At the r2SCAN+rVV10 shifted to the HSE06 gap level, Y2CClF (P3m1) shows a refractive index n (λ → ∞) of 2.46, an optical permittivity ε_opt of 6.07, a 589 nm refractive index of 3.09, a long-wavelength refractive-index anisotropy of 0.216, a birefringence (λ = 589 nm) of 0.822 and an optical absorption edge at 1 μm⁻¹ (direct transitions only) of 2.15 eV.
According to r2SCAN meta-GGA, K3CdH5 (I4/mcm) has a calculated band gap of 4.0 eV.